According to HSE, nitrogen on the carbon site next to the silicon vacancy in 3C-SiC (F-43m) (most stable geometry for each charge state) (remark: the spin is unsure; a charge isn't stable at this strain; not checked against measurements) has an E<sub>f</sub>(ε) − E<sub>f</sub>(0) for charge state q = +1 with E<sub>F</sub> at the VBM, biaxial strain ε = +2% in the (001) plane, most favorable orientation of 46 meV.